Computed values

According to r²SCAN, LiPt2Cu in R-3m has a volume of 14 Å³/atom. At the r²SCAN level, CuLiSb in R-3m, No. 166 shows a volume of 18 Å³/atom.